Computed values

* PbAgN in P6<sub>3</sub>mc, on the lattice of AgSnN: PBE average nearest-neighbor distance 2.369 angstrom, ⟨d<sub>NN</sub>⟩ (Pb site, 3-fold coordination) 2.280 angstrom